Relaxed structures from a DFT study of OH on S's site in free-standing monolayer WSSe (Janus 2H)

They can include metastable forms and reference structures, such as a clean host or a free molecule. Learned potentials proposed many of the starting structures, and made any amorphous part.

A slab (HOS35Se36W36, charge +1), relaxed in HSE06:
109
Lattice="19.3317 0 0 -9.6658 16.7417 0 0 0 19" pbc="T T F"
Se 0 1.87 7.587
Se 3.229 1.882 7.627
Se 16.103 1.882 7.627
Se -1.626 4.658 7.627
Se 1.627 4.658 7.627
Se 0 7.449 7.648
Se -8.062 15.809 7.625
Se -4.832 15.821 7.647
Se 4.832 15.821 7.647
Se 8.063 15.809 7.625
Se 6.446 1.874 7.658
Se 9.666 1.873 7.663
Se 12.886 1.874 7.658
Se 4.839 4.663 7.658
Se 8.057 4.662 7.666
Se 11.275 4.662 7.666
Se 14.493 4.663 7.658
Se -3.226 7.449 7.658
Se 3.227 7.449 7.658
Se 6.447 7.45 7.666
Se 9.666 7.45 7.669
Se 12.885 7.45 7.666
Se -4.835 10.239 7.663
Se -1.612 10.239 7.657
Se 1.613 10.239 7.657
Se 4.836 10.238 7.663
Se 8.056 10.238 7.665
Se 11.276 10.238 7.665
Se -6.447 13.027 7.657
Se -3.223 13.029 7.657
Se 0 13.03 7.658
Se 3.223 13.029 7.657
Se 6.447 13.027 7.657
Se 9.666 13.024 7.656
Se -1.61 15.823 7.657
Se 1.611 15.823 7.657
W 0 0.02 9.288
W 3.202 0.02 9.324
W 6.438 0.013 9.348
W 12.894 0.013 9.348
W 16.13 0.02 9.324
W -1.601 2.793 9.29
W 1.601 2.793 9.29
W 4.823 2.799 9.347
W 14.509 2.799 9.347
W -3.216 5.581 9.348
W 0 5.565 9.325
W 3.216 5.581 9.348
W -1.611 8.372 9.348
W 1.611 8.372 9.348
W -8.06 13.97 9.346
W -4.839 13.964 9.347
W 4.839 13.964 9.347
W 8.06 13.97 9.346
W 9.666 0.011 9.354
W 8.052 2.801 9.358
W 11.28 2.801 9.358
W 6.443 5.589 9.36
W 9.666 5.59 9.363
W 12.889 5.589 9.36
W -4.833 8.377 9.357
W 4.833 8.377 9.357
W 8.055 8.38 9.362
W 11.277 8.38 9.362
W -6.446 11.172 9.357
W -3.223 11.169 9.353
W 0 11.167 9.351
W 3.223 11.169 9.353
W 6.447 11.172 9.357
W 9.666 11.172 9.358
W -1.613 13.962 9.351
W 1.613 13.962 9.351
O 0 1.866 10.447
S 3.18 1.871 10.852
S 6.433 1.869 10.877
S 9.666 1.869 10.882
S 12.899 1.869 10.877
S 16.152 1.871 10.852
S -1.592 4.621 10.853
S 1.593 4.621 10.853
S 4.825 4.655 10.879
S 8.053 4.658 10.888
S 11.279 4.658 10.888
S 14.507 4.655 10.879
S -3.216 7.44 10.877
S 0 7.425 10.863
S 3.217 7.44 10.877
S 6.442 7.449 10.888
S 12.891 7.449 10.888
S 9.666 7.45 10.89
S -4.832 10.241 10.882
S -1.61 10.234 10.876
S 1.61 10.234 10.876
S 4.833 10.241 10.882
S 8.055 10.243 10.887
S 11.277 10.243 10.887
S -6.45 13.041 10.876
S -3.227 13.034 10.876
S 0 13.03 10.876
S 3.227 13.034 10.876
S 6.45 13.041 10.876
S 9.666 13.04 10.877
S -4.853 15.833 10.863
S -1.617 15.823 10.876
S 1.617 15.823 10.876
S 4.853 15.832 10.863
S -8.079 15.856 10.851
S 8.08 15.856 10.851
H 0 1.862 11.413

A slab (HOS35Se36W36, net moment 1 μB), relaxed in HSE06:
109
Lattice="19.3317 0 0 -9.6658 16.7417 0 0 0 19" pbc="T T F"
Se -8.014 15.778 7.52
Se 8.015 15.778 7.52
Se 0 1.854 7.606
Se 3.204 1.889 7.614
Se 6.436 1.872 7.628
Se 9.666 1.869 7.631
Se 12.896 1.872 7.628
Se 16.128 1.889 7.614
Se -1.619 4.655 7.602
Se 1.62 4.655 7.602
Se 4.833 4.652 7.624
Se 8.054 4.651 7.628
Se 11.278 4.651 7.628
Se 14.5 4.652 7.624
Se -3.223 7.445 7.608
Se 3.224 7.445 7.608
Se 6.443 7.436 7.615
Se 9.666 7.434 7.616
Se 12.889 7.436 7.615
Se 0 7.454 7.599
Se -4.828 10.229 7.603
Se -1.61 10.241 7.604
Se 1.611 10.241 7.604
Se 4.829 10.229 7.603
Se 8.052 10.221 7.598
Se 11.281 10.221 7.598
Se -6.429 13.008 7.584
Se -3.217 13.03 7.603
Se 0 13.034 7.61
Se 3.218 13.03 7.603
Se 6.429 13.008 7.584
Se 9.666 13.006 7.574
Se -4.831 15.826 7.607
Se -1.611 15.825 7.619
Se 1.611 15.825 7.619
Se 4.831 15.826 7.606
W 9.666 16.649 9.157
W 3.195 0.008 9.281
W 6.438 0.007 9.311
W 9.666 0.005 9.317
W 12.894 0.007 9.311
W 16.137 0.008 9.281
W -1.582 2.821 9.299
W 1.583 2.821 9.299
W 4.814 2.795 9.32
W 8.05 2.795 9.323
W 11.282 2.795 9.323
W 14.518 2.795 9.32
W -3.218 5.59 9.308
W 0 5.592 9.29
W 3.218 5.59 9.308
W 6.441 5.584 9.317
W 9.666 5.583 9.319
W 12.891 5.584 9.318
W -4.831 8.375 9.303
W -1.61 8.38 9.297
W 1.611 8.38 9.297
W 4.832 8.375 9.303
W 8.054 8.372 9.304
W 11.278 8.372 9.304
W -6.443 11.162 9.29
W -3.222 11.169 9.297
W 0 11.169 9.299
W 3.222 11.169 9.297
W 6.443 11.162 9.29
W 9.666 11.157 9.282
W -8.047 13.948 9.256
W 8.048 13.948 9.256
W -4.838 13.954 9.289
W -1.613 13.959 9.304
W 1.613 13.959 9.304
W 4.838 13.954 9.289
O 0 2.163 10.576
S 3.171 1.854 10.823
S 6.429 1.862 10.843
S 9.666 1.863 10.846
S 12.903 1.862 10.843
S 16.161 1.854 10.823
S -1.6 4.668 10.83
S 1.6 4.668 10.83
S 4.823 4.658 10.842
S 8.052 4.657 10.847
S 11.28 4.657 10.847
S 14.509 4.657 10.842
S 9.666 7.45 10.835
S -3.218 7.454 10.829
S 0 7.451 10.821
S 3.218 7.454 10.829
S 6.442 7.45 10.835
S 12.891 7.45 10.835
S -4.834 10.24 10.823
S -1.611 10.24 10.824
S 1.612 10.24 10.824
S 4.834 10.24 10.823
S 8.057 10.24 10.819
S 11.275 10.24 10.819
S -6.455 13.029 10.808
S -3.23 13.029 10.823
S 0 13.027 10.828
S 3.231 13.029 10.823
S 6.455 13.029 10.808
S 9.666 13.031 10.786
S -8.097 15.826 10.776
S -4.859 15.817 10.814
S -1.617 15.814 10.837
S 1.618 15.814 10.837
S 4.86 15.817 10.814
S 8.097 15.826 10.776
H 0 2.503 11.48

A slab (HOS35Se36W36, charge -1, net moment 2 μB), relaxed in HSE06:
109
Lattice="19.3317 0 0 -9.6658 16.7417 0 0 0 19" pbc="T T F"
Se -8.002 15.769 7.532
Se 8.003 15.769 7.532
Se 0 1.828 7.649
Se 3.204 1.884 7.635
Se 6.436 1.869 7.65
Se 12.896 1.869 7.65
Se 16.128 1.884 7.635
Se 4.835 4.65 7.643
Se 8.054 4.647 7.649
Se 11.278 4.647 7.648
Se 14.498 4.65 7.643
Se -1.62 4.657 7.618
Se 1.62 4.657 7.618
Se -3.223 7.442 7.631
Se 3.224 7.442 7.631
Se 6.443 7.434 7.638
Se 9.666 7.43 7.638
Se 12.889 7.434 7.637
Se 0 7.451 7.621
Se -4.827 10.227 7.623
Se -1.61 10.24 7.623
Se 1.611 10.24 7.623
Se 4.828 10.227 7.624
Se 8.052 10.219 7.619
Se 11.28 10.219 7.618
Se -6.426 13.004 7.606
Se -3.215 13.027 7.624
Se 0 13.03 7.631
Se 3.216 13.027 7.624
Se 6.427 13.004 7.606
Se 9.666 13.003 7.598
Se -4.829 15.823 7.629
Se -1.609 15.821 7.639
Se 1.61 15.821 7.639
Se 4.829 15.823 7.629
Se 9.666 1.865 7.652
W 9.666 16.587 9.184
W 6.441 0.001 9.331
W 9.666 0.001 9.336
W 12.891 0.001 9.331
W -1.597 2.835 9.316
W 1.597 2.835 9.317
W 4.816 2.794 9.337
W 8.052 2.793 9.343
W 11.28 2.793 9.343
W 14.516 2.794 9.337
W -3.218 5.584 9.327
W 0 5.588 9.308
W 3.219 5.584 9.327
W 6.441 5.58 9.337
W 9.666 5.578 9.338
W 12.891 5.58 9.336
W -4.831 8.375 9.322
W -1.608 8.383 9.316
W 1.608 8.383 9.316
W 4.832 8.375 9.322
W 8.054 8.372 9.324
W 11.278 8.372 9.324
W -3.22 11.166 9.316
W 0 11.165 9.317
W 3.221 11.166 9.316
W 6.443 11.154 9.31
W 9.666 11.152 9.301
W 12.889 11.154 9.31
W -8.04 13.952 9.276
W -4.833 13.951 9.308
W -1.612 13.957 9.324
W 1.612 13.957 9.324
W 4.834 13.951 9.308
W 8.041 13.952 9.277
W -6.472 16.739 9.302
W 6.472 16.739 9.302
O 0 2.148 10.56
S 3.174 1.851 10.837
S 16.157 1.851 10.837
S -1.601 4.672 10.85
S 0 7.448 10.835
S -3.217 7.452 10.843
S 3.218 7.452 10.843
S -4.832 10.237 10.841
S -1.611 10.239 10.842
S 1.611 10.239 10.842
S 4.833 10.237 10.841
S 8.058 10.238 10.837
S 11.274 10.238 10.837
S -6.45 13.024 10.824
S -3.228 13.025 10.841
S 0 13.022 10.845
S 3.229 13.025 10.841
S 6.451 13.024 10.824
S 9.666 13.029 10.798
S -8.084 15.813 10.807
S -4.856 15.812 10.831
S 4.856 15.812 10.831
S 8.085 15.814 10.807
S 6.43 1.859 10.86
S 9.666 1.859 10.864
S 12.902 1.859 10.859
S 1.601 4.672 10.85
S 4.824 4.654 10.858
S 8.052 4.654 10.864
S 11.28 4.654 10.864
S 14.509 4.654 10.858
S 6.441 7.448 10.852
S 9.666 7.446 10.852
S 12.891 7.448 10.851
S -1.615 15.81 10.856
S 1.616 15.81 10.856
H -0.001 2.469 11.468

A slab (HOS35Se36W36, charge +1), relaxed in rev-vdW-DF2:
109
Lattice="19.4273 0 0 -9.7137 16.8245 0 0 0 19" pbc="T T F"
Se 0 1.869 7.564
Se 3.246 1.883 7.605
Se 6.477 1.875 7.637
Se 9.713 1.873 7.643
Se 12.95 1.874 7.637
Se 16.182 1.882 7.604
Se -1.634 4.675 7.604
Se 1.634 4.675 7.604
Se 4.863 4.678 7.637
Se 8.097 4.676 7.646
Se 11.331 4.676 7.646
Se 14.564 4.677 7.637
Se -3.243 7.476 7.637
Se 0 7.479 7.627
Se 3.244 7.477 7.637
Se 6.479 7.478 7.646
Se 9.714 7.477 7.65
Se 12.948 7.478 7.646
Se -4.86 10.28 7.643
Se -1.621 10.281 7.637
Se 1.621 10.281 7.637
Se 4.86 10.28 7.643
Se 8.096 10.278 7.646
Se 11.331 10.278 7.646
Se -6.479 13.081 7.637
Se -3.239 13.084 7.637
Se 0 13.086 7.638
Se 3.24 13.085 7.637
Se 6.48 13.081 7.637
Se 9.714 13.077 7.637
Se -8.102 15.877 7.603
Se -4.856 15.889 7.626
Se -1.619 15.892 7.637
Se 1.619 15.892 7.637
Se 4.856 15.889 7.626
Se 8.102 15.876 7.603
W 0 0.011 9.287
W 3.218 0.012 9.323
W 6.469 0.004 9.348
W 12.959 0.004 9.348
W 16.21 0.011 9.322
W -1.61 2.799 9.287
W 1.609 2.8 9.288
W 4.846 2.805 9.348
W 14.582 2.803 9.347
W -3.233 5.599 9.347
W -0.001 5.585 9.323
W 3.232 5.599 9.348
W -1.619 8.404 9.348
W 1.619 8.404 9.348
W -8.1 14.03 9.347
W -4.864 14.024 9.348
W 4.864 14.024 9.348
W 8.1 14.029 9.347
W 9.713 0.002 9.354
W 8.092 2.806 9.359
W 11.336 2.806 9.359
W 6.475 5.608 9.361
W 9.714 5.608 9.365
W 12.953 5.608 9.361
W 4.858 8.409 9.359
W 8.095 8.412 9.365
W 11.333 8.412 9.365
W 14.57 8.409 9.359
W -3.239 11.215 9.354
W 0 11.213 9.352
W 3.24 11.216 9.354
W 6.479 11.217 9.359
W 9.714 11.217 9.361
W 12.948 11.218 9.359
W -1.621 14.022 9.352
W 1.622 14.022 9.352
O 0 1.87 10.456
S 3.194 1.874 10.866
S 6.463 1.87 10.893
S 9.714 1.869 10.898
S 12.964 1.869 10.892
S 16.234 1.871 10.866
S -1.6 4.634 10.866
S 1.599 4.634 10.867
S 4.849 4.669 10.894
S 8.092 4.672 10.904
S 11.335 4.672 10.904
S 14.579 4.668 10.894
S -3.233 7.467 10.893
S 0 7.452 10.878
S 3.233 7.467 10.892
S 6.473 7.476 10.904
S 9.714 7.477 10.907
S 12.954 7.476 10.904
S -4.856 10.282 10.898
S -1.618 10.274 10.892
S 1.618 10.275 10.892
S 4.857 10.282 10.898
S 8.095 10.284 10.904
S 11.333 10.284 10.904
S -6.482 13.096 10.892
S -3.243 13.09 10.892
S 0 13.086 10.892
S 3.244 13.09 10.892
S 6.482 13.095 10.892
S 9.714 13.095 10.894
S -8.12 15.927 10.866
S -4.879 15.903 10.878
S -1.626 15.893 10.892
S 1.625 15.893 10.891
S 4.879 15.902 10.878
S 8.121 15.926 10.866
H 0.002 1.871 11.436

A slab (HOS35Se36W36, net moment 1 μB), relaxed in rev-vdW-DF2:
109
Lattice="19.4273 0 0 -9.7137 16.8245 0 0 0 19" pbc="T T F"
Se -0.004 1.866 7.579
Se 3.246 1.877 7.602
Se 6.475 1.872 7.644
Se 9.712 1.872 7.648
Se 12.951 1.876 7.645
Se 16.181 1.884 7.608
Se -1.633 4.68 7.599
Se 1.63 4.676 7.602
Se 4.861 4.676 7.644
Se 14.563 4.677 7.64
Se -3.244 7.476 7.644
Se -0.002 7.478 7.632
Se 3.24 7.476 7.644
Se -4.859 10.281 7.649
Se -1.621 10.282 7.641
Se 1.621 10.282 7.64
Se 4.859 10.279 7.647
Se -6.48 13.082 7.644
Se -3.238 13.084 7.641
Se 0.001 13.086 7.642
Se 3.239 13.085 7.64
Se 6.481 13.082 7.645
Se 9.713 13.077 7.641
Se -8.096 15.874 7.598
Se -4.857 15.888 7.632
Se -1.617 15.891 7.64
Se 1.619 15.892 7.641
Se 4.861 15.892 7.636
Se 8.102 15.875 7.608
Se 8.095 4.674 7.651
Se 11.33 4.677 7.651
Se 6.477 7.477 7.651
Se 9.713 7.477 7.655
Se 12.948 7.479 7.651
Se 8.096 10.278 7.652
Se 11.332 10.278 7.651
W 3.215 0.011 9.327
W 16.217 0.016 9.328
W -1.627 2.828 9.294
W 1.626 2.808 9.291
W -0.002 5.582 9.327
W -9.696 16.805 9.294
W 9.714 0 9.358
W 12.956 -0.002 9.353
W 4.837 2.799 9.352
W 8.093 2.807 9.363
W 11.332 2.808 9.363
W 14.586 2.808 9.352
W -3.228 5.595 9.35
W 3.224 5.593 9.352
W 6.476 5.608 9.364
W 9.711 5.605 9.369
W 12.953 5.61 9.364
W -1.618 8.409 9.352
W 1.614 8.409 9.352
W 4.859 8.41 9.363
W 8.091 8.412 9.369
W 11.333 8.413 9.369
W 14.567 8.412 9.364
W -3.237 11.217 9.358
W 0 11.212 9.355
W 3.238 11.216 9.358
W 6.478 11.214 9.363
W 9.716 11.217 9.365
W 12.949 11.213 9.364
W -8.101 14.036 9.351
W -4.859 14.023 9.352
W -1.623 14.023 9.355
W 1.623 14.023 9.355
W 4.857 14.025 9.353
W 8.105 14.032 9.353
W -3.243 16.822 9.352
O 0.005 1.872 10.442
S 3.194 1.869 10.875
S 6.462 1.867 10.892
S 9.713 1.868 10.901
S 12.964 1.869 10.892
S 16.232 1.877 10.871
S -1.6 4.645 10.881
S 1.596 4.636 10.875
S 4.846 4.667 10.893
S 8.091 4.67 10.908
S 11.335 4.672 10.907
S 14.58 4.671 10.895
S -3.232 7.468 10.893
S -0.001 7.453 10.879
S 3.229 7.467 10.892
S 6.471 7.476 10.908
S 9.712 7.477 10.909
S 12.953 7.477 10.908
S -4.855 10.283 10.902
S -1.617 10.276 10.895
S 1.618 10.277 10.896
S 4.855 10.282 10.901
S 8.095 10.285 10.907
S 11.333 10.284 10.908
S -6.481 13.096 10.893
S -3.241 13.09 10.896
S 0 13.086 10.893
S 3.241 13.089 10.896
S 6.482 13.096 10.892
S 9.717 13.095 10.896
S -8.109 15.921 10.882
S -4.879 15.901 10.88
S -1.624 15.892 10.896
S 1.624 15.891 10.896
S 4.881 15.904 10.878
S 8.123 15.923 10.871
H 0.015 1.878 11.421

A slab (HOS35Se36W36, charge -1), relaxed in rev-vdW-DF2:
109
Lattice="19.4273 0 0 -9.7137 16.8245 0 0 0 19" pbc="T T F"
Se 0.001 1.885 7.398
Se 0 7.471 7.546
Se 8.091 10.268 7.545
Se 11.336 10.268 7.545
Se -6.467 13.076 7.524
Se -3.235 13.09 7.548
Se 3.235 13.09 7.548
Se 6.467 13.075 7.525
Se 9.714 13.066 7.513
Se -8.082 15.869 7.458
Se -4.857 15.903 7.539
Se 4.857 15.903 7.539
Se 8.081 15.869 7.458
Se 3.201 1.902 7.565
Se 6.457 1.878 7.579
Se 9.714 1.875 7.581
Se 12.971 1.878 7.58
Se 16.226 1.902 7.566
Se -1.621 4.631 7.586
Se 1.621 4.632 7.585
Se 4.856 4.669 7.573
Se 8.093 4.668 7.581
Se 11.335 4.668 7.581
Se 14.572 4.669 7.574
Se -3.235 7.471 7.554
Se 3.235 7.471 7.555
Se 6.474 7.467 7.568
Se 9.714 7.466 7.568
Se 12.954 7.467 7.568
Se -4.854 10.276 7.551
Se -1.618 10.281 7.553
Se 1.618 10.281 7.553
Se 4.853 10.276 7.551
Se 0 13.093 7.555
Se -1.62 15.901 7.566
Se 1.62 15.901 7.566
W -0.001 0.034 9.083
W 9.714 11.214 9.247
W -4.866 14.026 9.25
W 8.099 14.021 9.213
W 11.328 14.022 9.213
W -6.513 16.816 9.228
W 6.512 16.816 9.228
W 6.461 0 9.276
W 9.714 0.001 9.286
W 12.966 0 9.277
W -1.469 2.732 9.279
W 1.47 2.734 9.279
W 4.836 2.816 9.293
W 8.086 2.8 9.295
W 11.341 2.8 9.295
W 14.592 2.816 9.294
W 0 5.617 9.268
W 3.251 5.617 9.28
W 6.471 5.605 9.29
W 9.714 5.605 9.292
W 12.957 5.605 9.291
W 16.176 5.617 9.28
W -4.85 8.414 9.273
W -1.616 8.41 9.267
W 1.616 8.41 9.267
W 4.85 8.414 9.273
W 8.093 8.412 9.274
W 11.334 8.412 9.275
W -6.476 11.221 9.256
W -3.239 11.22 9.263
W 0 11.22 9.266
W 3.239 11.22 9.264
W 6.476 11.22 9.256
W -1.621 14.023 9.269
W 1.621 14.023 9.27
W 4.866 14.026 9.25
S -8.171 15.941 10.728
S 8.169 15.94 10.729
S 3.156 1.845 10.793
S 16.273 1.845 10.794
S 6.451 1.862 10.827
S 9.714 1.865 10.833
S 12.976 1.862 10.827
O 0.001 2.265 10.814
S -1.607 4.655 10.794
S 1.607 4.656 10.794
S 4.847 4.676 10.835
S 8.091 4.672 10.833
S 11.336 4.672 10.833
S 14.58 4.676 10.835
S -3.231 7.486 10.82
S 0 7.479 10.813
S 3.232 7.486 10.82
S 6.471 7.485 10.819
S 9.714 7.485 10.821
S 12.956 7.485 10.819
S -4.86 10.292 10.805
S -1.62 10.285 10.805
S 1.62 10.285 10.805
S 4.86 10.292 10.805
S 8.097 10.294 10.8
S 11.331 10.294 10.8
S -6.495 13.105 10.784
S -3.251 13.093 10.801
S 0 13.088 10.809
S 3.251 13.093 10.801
S 6.495 13.105 10.784
S 9.714 13.1 10.764
S -4.898 15.893 10.789
S -1.63 15.887 10.817
S 1.629 15.887 10.818
S 4.898 15.893 10.79
H -0.003 2.875 11.602
